orthorhombic BaCaSr2Zr4O12 in No. 44
functional: BLYP
remark: doubtful: it includes the strain energy of another functional's geometry
mixing enthalpy with respect to Amm2 BaSrZr2O6 and Amm2 CaSrZr2O6: 3.340 meV atom⁻¹